DFT results

crystal  system  functional  remark  thermochemical reaction threshold ΔE(0 K) [eV]
the gas-phase dissociative electron attachment e⁻ + MePO3H2 → PO(OH)2⁻ + CH3  parent molecule: methylphosphonic acid  PBE0-D3(BJ)//ωB97X-D3(BJ)  not checked against measurements  1.64
gas-phase dissociative electron attachment e⁻ + ZnEt(SiMe3) → ZnEt⁻ + SiMe3  -  ωB97M-V//ωB97X-D3(BJ)  not checked against measurements  2.12
gas-phase electron-impact dissociative ionization BS + e⁻ → B⁺ + S + 2e⁻  -  ωB97M-V//ωB97X-D3(BJ)  not checked against measurements  13.98
gas-phase dissociative electron attachment e⁻ + Hdmpd → (CH3)2CCHCCH2 + CH3⁻  parent molecule: 2,4-dimethyl-1,3-pentadiene  CCSD(T)//ωB97X-D3(BJ)  not checked against measurements  3.68
gas-phase dissociative electron attachment e⁻ + SiMeBr → SiBr + CH3⁻  -  CCSD(T)//ωB97X-D3(BJ)  not checked against measurements  3.01
gas-phase dissociative electron attachment e⁻ + BuPO3H2 → CH3CH2CH2CH2P(O)OH + OH⁻  parent molecule: butylphosphonic acid  CCSD(T)//ωB97X-D3(BJ)  not checked against measurements  3.37
the gas-phase dissociative ionization e⁻ + V(OiPr)2 → V(OiPr)⁺ + OiPr + 2 e⁻  -  ωB97M-V//ωB97X-D3(BJ)  not checked against measurements  11.09
gas-phase dissociative ionization e⁻ + GaMeF → GaMe⁺ + F + 2 e⁻  -  ωB97M-V//ωB97X-D3(BJ)  not checked against measurements  11.79